Simulation summary

Q: What does r2SCAN with half a core hole give for a random O atom in amorphous In-Ga-Zn oxide (In:Ga:Zn = 4:1:1) (defect-free) (remark: such values missed their lab check; a learned potential made the glass)?
A: The O K-edge centroid scatter (1σ, 32 sites) is 0.32 eV, the centroid of the O K-edge X-ray absorption spectrum from 528 to 548 eV, broadened by 1 eV, aligned to the experimental peak of ZnO and averaged over the 7 O sites coordinated by 2 In and 1 Ga is 538.68 eV, the normalized first moment of the O K-edge absorption spectrum over 528–548 eV (1 eV broadening, calibrated to the measured ZnO peak, 3-site average for O bound to 2 In, 1 Ga and 1 Zn) is 538.38 eV, the centre of gravity of the oxygen K-edge absorption spectrum over 528–548 eV, with 1 eV broadening and calibration to the measured peak of ZnO, averaged across the 3 sites with 3 In as bonded neighbours is 538.42 eV, the centroid of the O K-edge X-ray absorption spectrum from 528 to 548 eV, broadened by 1 eV, aligned to the experimental peak of ZnO and averaged over the 8 O sites coordinated by 3 In and 1 Zn is 538.45 eV and the centre of gravity of the oxygen K-edge absorption spectrum over 528–548 eV, with 1 eV broadening and calibration to the measured peak of ZnO, averaged across the 3 sites with 4 In as bonded neighbours is 538.21 eV.

Q: What does r2SCAN with a full core hole give for a random O atom in amorphous InGaZnO4 of low density (4.75 g/cm³) (defect-free) (remark: such values missed their lab check; a learned potential made the glass)?
A: The O K-edge centroid scatter (1σ, 32 sites) is 0.18 eV, the centroid of the O K-edge X-ray absorption spectrum from 528 to 548 eV, broadened by 1 eV, aligned to the experimental peak of ZnO and averaged over the 4 O sites coordinated by 2 Ga and 1 Zn is 538.54 eV, the centroid of the O K-edge X-ray absorption spectrum from 528 to 548 eV, broadened by 1 eV, aligned to the experimental peak of ZnO and averaged over the 5 O sites coordinated by 2 In and 1 Ga is 538.52 eV, the centroid of the O K-edge X-ray absorption spectrum from 528 to 548 eV, broadened by 1 eV, aligned to the experimental peak of ZnO and averaged over the 4 O sites coordinated by 1 In and 2 Ga is 538.56 eV, the normalized first moment of the O K-edge absorption spectrum over 528–548 eV (1 eV broadening, calibrated to the measured ZnO peak, 8-site average for O bound to 1 In, 1 Ga and 1 Zn) is 538.60 eV and the centroid of the O K-edge X-ray absorption spectrum from 528 to 548 eV, broadened by 1 eV, aligned to the experimental peak of ZnO and averaged over the 3 O sites coordinated by 1 In and 2 Zn is 538.50 eV.